Simulation summary

Task: estimate the GGA-PBEsol result for the (110) facet of AsMo (space group I4_1md, tetragonal) (5.9 Å slab).
Answer: surface energy γ 1.81 J/m²

Q: What does PET-OMat-S (machine-learned potential) give for the (11-20) facet of NaNbO3 (space group R3c, rhombohedral) (5.5 Å slab)?
A: The surface energy γ is 0.60 J/m².

Task: estimate the SevenNet-l3i5 (machine-learned potential) result for the (010) surface of HfTiO4 (space group P21/m) (3.6 Å film).
Answer: surface energy γ 0.49 J/m²

Task: estimate the RPBE result for the (10-10) facet of AuCuSn2 (space group P-3m1, trigonal) (3.7 Å slab).
Answer: surface energy γ 0.52 J/m²

Q: What does GGA-PBE give for the (100) facet of TiW4 (space group C2/m, monoclinic) (12.8 Å slab) (remark: doubtful: it includes the strain energy of another functional's geometry)?
A: The surface energy γ is 3.32 J/m².

Q: What does SCC-DFTB (tight binding) give for the (001) facet of β-tin Si (22.4 Å slab)?
A: The surface energy γ is 0.93 J/m².
When Si (Fd-3m) is measured, the surface energy is 1.23 J/m² ({111} implied).

Task: estimate the GGA-PBE result for the (001) facet of NbSi6W2 (space group C2/m, monoclinic) (9.0 Å slab).
Answer: surface energy γ 2.51 J/m²

Q: What does GGA-PBEsol give for the (100) surface of ZrTiPt2Si2 (space group Pmn21) (7.7 Å film)?
A: The surface energy γ is 2.51 J/m².